Computed values

W(110) without adsorbates, one impact of a neutral 25 eV Cl atom, at normal incidence, aiming point 0.1 Å from the highest W atom, line of incidence 0.10 Å from surface W and 1.48 Å from W at a depth of 2.1 Å, substrate at 0 K, depths relative to the highest substrate atom, positive into the substrate by r²SCAN molecular dynamics (remark: one trajectory, not a mean) -> kinetic energy of the projectile (at 34.3 fs) 15.21 eV, kinetic energy of the projectile (at 41.3 fs) 14.41 eV